Within DFT-PBEsol, Ag3AsSe4 (P-43m) is found to have a minimum optical phonon frequency ω_min at the Γ point (imaginary modes negative) of 19.17 cm^-1.

MgYZn2Pb (I-4m2) was studied in DFT-PBEsol, where its minimum optical phonon frequency ω_min at the Γ point (imaginary modes negative) equals 65.89 cm^-1.